Calculated properties

compound & symmetry & system & functional & remark & result \\
\hline
N2 O3 Ti3 & Cmcm, orthorhombic & chromium incorporated on the titanium sublattice (Cr$_\text{Ti}$), Wyckoff position 8f (0, 0.14, 0.55) & r²SCAN with HSE06 band edges & - & unpaired electron count at charge +2 0.00; unpaired electron count at charge +1 1; unpaired electron count at charge 0 2; unpaired electron count at charge -1 3 \\
C4H16Ga2MnN4S4 & C2/c & (001) surface, ending in half a plane of S over 2 H, from the bulk band edges & r²SCAN+rVV10 & - & valence band maximum below the vacuum level 5.5 eV \\
chalcopyrite ZnSnN$_2$ & - & - & r²SCAN with HSE06 band edges & - & p-type Fermi-level pinning energy relative to the valence band maximum 0.91 eV; n-type doping limit below the CBM -1.12 eV \\
(120) Al1 N1 O1 Zn1 surface & Pca2$_1$, orthorhombic & Zn0.5O0.5 (out of Al1 N1 O1 Zn1) termination above Zn0.5AlO0.5N (out of Al1 N1 O1 Zn1) and Al1 N1 O1 Zn1, from the bulk band edges & hybrid DFT (HSE06) & - & valence band maximum below the vacuum level 6.8 eV \\
WC-type MoN & P$\bar{6}$m2, hexagonal & dilute Al dopant & DFT (r2SCAN) & it replaces Mo; with a chemical potential of 0.0 eV for the replaced atom & solution enthalpy referenced to the pure solute element -0.99 eV \\
monoclinic Ga$_2$O$_3$ & - & tin–vacancy complex (Sn$_\text{Ga}$–V$_\text{Ga}$) & hybrid DFT (HSE06) & Sn_Ga–v_Ga(+2) can rearrange into a lower defect; the host may rearrange around Sn_Ga–v_Ga(+2); Sn_Ga–v_Ga can rearrange into a lower defect & metastable transition level ε(2+/+) measured from the VBM 1.41 eV; metastable transition level ε(2+/+) measured down from the CBM 2.77 eV \\
2H-WS$_2$ & - & carbon–rhenium complex (C$_\text{S}$–Re$_\text{W}$) & hybrid DFT (HSE06) & at or just beyond a band edge in HSE06 & transition level ε(+/0) measured from the VBM 0.01 eV; transition level ε(+/0) measured down from the CBM 1.50 eV \\
baddeleyite-type HfO$_2$ & - & aluminum–strontium complex (Al$_\text{Hf}$–Sr$_\text{Hf}$) & PBE0 & - & association energy for (Al$_\text{Hf}$–Sr$_\text{Hf}$)$^{3-}$ formed from Al$_\text{Hf}^{-}$ + Sr$_\text{Hf}^{2-}$ (energy cost of separating the pair) 0.20 eV \\
beta-SrHfS$_3$ & - & hafnium interstitial (Hf$_\text{i}$), Δμ at the growth limit of lowest defect ΔH$_f$ & r²SCAN with HSE06 band edges & further charges may be stable & midgap formation energy -0.47 eV \\
(001) Mg4 Ni1 Pt3 surface & I4/mmm, tetragonal & 2 Mg termination above 2 Pt & DFT (r2SCAN) & - & work function φ 2.7 eV \\
(01$\bar{1}$3) Sb2 Te3 surface & P$\bar{3}$m1, trigonal & Te termination above Sb & r²SCAN+rVV10 & - & γ$_{surf}$ 0.3 J/m^2 \\
Ag2 Be1 Ge1 Se4 & I$\bar{4}$, tetragonal & beryllium on the germanium site (Be$_\text{Ge}$), Δμ at the growth limit of lowest defect ΔH$_f$ & r²SCAN with HSE06 band edges & further charges may be stable & formation energy in the +2 charge state with the Fermi level at the valence band maximum 2.39 eV; formation energy in the +1 charge state with the Fermi level at the valence band maximum 1.93 eV; formation energy in the 0 charge state with the Fermi level at the valence band maximum 1.80 eV; formation energy in the -2 charge state with the Fermi level at the valence band maximum 2.65 eV \\